Computed values

When Ta₄Pd₄AgAu₃ (C2) is calculated with PET-OMat-S (machine-learned potential), the lowest zone-centre optic mode frequency (negative when imaginary) is 82.28 cm-1.
We ran r2SCAN meta-GGA on TaWIrRh₅ (Amm2) and found that its Debye temperature from elastic wave velocities is 437.7 K.